Calculated properties

The hydrogen–zinc complex (H(i)–Zn(Ga)) in zinc-blende gallium phosphide (space group F-43m, no. 216) (charge -1, spin 1/2, about Cs symmetry, nucleus: Zn with 4 P at 2.33 to 2.42 Å and 1 H at 2.44 Å, part of the defect, 3.89 Å from the atom with the most spin) was studied in DD-PBE0 on HSE06 geometries (remark: this charge is never the stable one; the isotropic part lacks core polarization), where its ⁶⁷Zn Fermi contact parameter a equals 35.3 MHz and its axial hyperfine parameter b(⁶⁷Zn) (where A∥ = a + 2b) equals 2.08 MHz. The platinum–arsenic complex (Pt(Si)–As(Si)) in diamond cubic silicon (in its lowest form at each charge) was studied in HSE (remark: the spin is unsure), where its ε(0/-) − Ev equals 1.02 eV, its pressure dependence of the (0/-1) level above EV, d(ET − EV)/dP equals 0 meV/GPa and its pressure derivative of the (0/-1) level depth below the conduction-band minimum equals -18 meV/GPa.